Simulation summary

tetragonal Sc₄ZrIn₅ in P4/mmm
functional: r2SCAN meta-GGA
states at the Fermi level: 0.50 per eV per atom